Calculated properties

Y2MoO3(SeO3)3 in P-1, Mo-site vanadium, at the chemical potential limit most favorable to the defect by r²SCAN with HSE06 band edges => defect formation energy with E_F halfway between the VBM and CBM 0.54 eV
Nb2O2(SO4)3 in Pna21, O-site Cl (Cl_O), Wyck. 4a, frac. coords. 0.12 0.65 0.23, most defect-favoring growth limit by r²SCAN with HSE06 band edges => defect formation energy with E_F halfway between the VBM and CBM 0.21 eV
TiGe2O6 in C2/c, O-site Cl (Cl_O), at (0.13, 0.48, 0.94), Wyckoff 8f, defect E_form minimized over allowed chemical potentials by r²SCAN with HSE06 band edges (remark: further charges may be stable) => defect formation energy with E_F halfway between the VBM and CBM 0.33 eV
Ba4Bi2O in I4mm, O-site F (F_O), at the chemical potential limit most favorable to the defect by r²SCAN+rVV10 with HSE06 band edges => defect formation energy with E_F halfway between the VBM and CBM -0.53 eV
Ba6SrZr(BO3)6 in R-3, La on Ba's site, in the growth that favours it most by r²SCAN with HSE06 band edges => defect formation energy with E_F halfway between the VBM and CBM -0.30 eV
K2Zn(H2P2O7)2·2H2O in P-1, Mn on Zn's site, in the growth that favours it most by r²SCAN with HSE06 band edges => defect formation energy with E_F halfway between the VBM and CBM 0.18 eV
Ca(OH)Cl in P63mc, H vacancy, in the growth that favours it most by r²SCAN with HSE06 band edges => defect formation energy with E_F halfway between the VBM and CBM 0.76 eV
HgCd3Te4 in P-4m2, Mn on Cd's site, site 2f at 0.5 0.5 0.25, in the growth that favours it most by r²SCAN+rVV10 with HSE06 band edges => defect formation energy with E_F halfway between the VBM and CBM 0.04 eV
Sm2O2(CN2) in P-3m1, Sm-site Hf (Hf_Sm), at the chemical potential limit most favorable to the defect by r²SCAN with HSE06 band edges => defect formation energy with E_F halfway between the VBM and CBM 0.65 eV
scheelite-type CaZnF4, interstitial F (F_i), at the chemical potential limit most favorable to the defect by r²SCAN with HSE06 band edges (remark: further charges may be stable) => defect formation energy with E_F halfway between the VBM and CBM -0.27 eV
CaCrO4 in I41/amd, interstitial Ca, in the growth that favours it most by r²SCAN with HSE06 band edges (remark: further charges may be stable) => defect formation energy with E_F halfway between the VBM and CBM 0.14 eV
Sr2MgMoO6 in I4/m, Li on Mg's site, in the growth that favours it most by r²SCAN with HSE06 band edges => defect formation energy with E_F halfway between the VBM and CBM 0.19 eV